## Nb2NiSi2 (Immm)
r2SCAN results
energy of formation: -0.77 eV per atom